Simulation summary

| compound | space group | theory | formation energy from the elements [eV per atom] |
|---|---|---|---|
| Fe₂Mo₅S₈W | P1 | DFT-PBEsol | -0.62 |